DFT results

compound; space group; theory; remark; formation energy [eV per atom]
BaSn2S3; I4/mmm; PET-OMAD-S (machine-learned potential); -; -0.97
SiSSe; P21/c; SCAN; doubtful: it includes the strain energy of another functional's geometry; -0.63
TiIr2; Cmmm; LDA; -; -0.81
CaGaPO; P3m1; mBEEF; -; -1.79
V6Mo3Mn2Cr; Cmmm; SevenNet-0 (machine-learned potential); -; -0.18
ScCu2Al3; P6/mmm; LDA; doubtful: it includes the strain energy of another functional's geometry; -0.35
VTl2F4; I4/mmm; rMS-RPBEl; doubtful: it includes the strain energy of another functional's geometry; -1.99
Ga7P2As2Sb3; R3m; SevenNet-l3i5 (machine-learned potential); -; -0.24
ScBiSe2Cl2; Cm; rVV10; -; -1.36
Zn4S2SeTe; Pm; PET-MAD-S 1.6+D3(BJ) (machine-learned potential); -; -0.84
Ca2AlIn3O8; Pm; rMS-RPBEl; -; -2.02
CoMn; Pm-3m; MS-B86bl; -; -0.16
SrAgZnGe2; I-4m2; r²SCAN; -; -0.40
Rh2Zr3Cd; Fmmm; mBEEF; -; -0.30
Pd2HgCu3; P4/mmm; PET-OMAD-S (machine-learned potential); -; -0.07
TiVSi2C4; Pm; r²SCAN; -; -0.13
CsNaZn2P2; P-3m1; GGA-PBEsol; -; -0.41
Ir4Ni; Immm; MACE-MPA-0 (machine-learned potential); -; 0.01
V2Cr2Mo; Amm2; MACE-MPA-0 (machine-learned potential); -; -0.06
MoW5Pt2; C2/m; MACE-MPA-0 (machine-learned potential); -; 0.05
La2RuC; Immm; GGA-PBEsol; -; -0.14
TlSiO3; P-31m; GGA-PBEsol; -; -1.48
NaSrHgBi; F-43m; rev-vdW-DF2; -; -0.64
Ti2RhNi; P4/mmm; GGA-PBEsol; -; -0.56
Hg2Zn2Se3Te; C2; HSE; -; -0.54
Pb3Hg3SeTe5; Pmm2; PET-OMat-S+D3(BJ) (machine-learned potential); -; -0.10
Be2CdZnS4; P3m1; r²SCAN; -; -0.96
IrPtGe; P-62m; rev-vdW-DF2; -; -0.02
K2CaCdBi2; P-4m2; SCAN+rVV10; -; -0.65
sodium ozonide; P21; GGA-PBEsol; -; -0.56
HfNiAl5; P4/mmm; MS2; -; -0.41
B6As5N; P31m; PET-OMAD-S (machine-learned potential); -; -0.05